At the r²SCAN+rVV10 level, hexafluorobutadiene adsorbed on aminated monoclinic HfO2(001), with 3.8 bridging NH2 and 3.8 bridging OH per nm² (coverage 0.95 per nm², reacted: split into C4F5 (on O) and F (on Hf), 1 C-F bond opened) (remark: not checked against measurements; the surface is metastable, as it has a lower form; other products may be lower) shows an adsorption energy of the reacted state relative to the gas-phase molecule (negative if exothermic) of -2.18 eV.
At the rev-vdW-DF2//r²SCAN+rVV10 level, WCl<sub>5</sub> on F-terminated wurtzite ZnO(10-10), 11.9 F per nm² (coverage 0.75 per nm², reacted: split into WOCl4 (with O from the surface, on Zn) and Cl (on Zn), 1 W-Cl bond opened) (remark: not checked against measurements; the surface is metastable, as it has a lower form; other products may be lower) shows an adsorption energy of the reacted state relative to the gas-phase molecule (negative if exothermic) of -1.69 eV.